Computed values

compound & system & method & remark & quadrupole coupling C_Q of ¹⁷O [MHz] \\
\hline
InGaZnO$_4$ in a low-density amorphous state at 5.24 g/cm³ & O atom (bonded to 2 In and 2 Zn; 3.53 Å from the defect) at an O vacancy holding one H (charge +1; as H on metal; the missing O was bonded to 1 In, 1 Ga and 1 Zn; nearest metals In at 2.1 Å, Zn at 2.4 Å, Ga at 3.3 Å, In at 3.5 Å and Zn at 3.7 Å) & HSE06 on r2SCAN geometries & such values missed their lab check; a learned potential made the glass; includes a lasting rearrangement of the glass & -1.89 \\